crystal & space group & system & method & result & experiment \\
\hline
body-centered cubic Sr & - & (001) face, 11.7 Å film & r2SCAN & workfunction 2.5 eV & Sr (Fm-3m): work function 2.7 eV (photoelectric, photocathode table) \\
Ge2O8SiSn & #6 & - & PBEsol & cell volume per atom 10 Å3/atom & - \\